[PBEsol] NaSbSSe (R3m): mean electron mass = 0.18 electron masses
[LDA] Mg2IrCu3 (R-3m): density of states within about 0.4 eV of the Fermi level = 0.417 states/eV per atom
[LAK] Rb3LaBr6 (R-3) (remark: doubtful: it includes the strain energy of another functional's geometry): energy of formation = -2.3 eV per atom
[r2SCAN] Mo3WN2 (Pmm2), +1% uniaxial strain along [001]: lowest optical phonon at the zone centre (negative if imaginary) = 127.9 cm⁻¹